crystal & method & remark & result \\
\hline
film of cubic Pd$_{13}$Te$_{3}$ (100) on hexagonal PtSn (10-11) & r²SCAN+rVV10 & - & ideal work of separation (W$_{sep}$) 2.79 J/m^2; shortest nearest-neighbor distance across the interface 2.61 angstrom; work function difference (Pd$_{13}$Te$_{3}$ minus PtSn) -0.18 eV \\
film of tetragonal WSi$_{2}$ (001) on orthorhombic PdSe$_{2}$ (001) & r²SCAN+rVV10 & - & shortest nearest-neighbor distance across the interface 2.27 angstrom; interface dipole potential -0.15 eV \\
Ta$_{3}$Pb/amorphous SiO$_{2}$ stack & DFT-r2SCAN & a learned potential made the glass & gate electrode EWF 4.357 eV; vacuum work function of the separated metal slab 4.379 eV; unrelaxed work of separation 0.277 J/m^2 \\
Ho/CdSe (000-1) & DFT-r2SCAN & - & interfacial energy -2.93 J/m^2 \\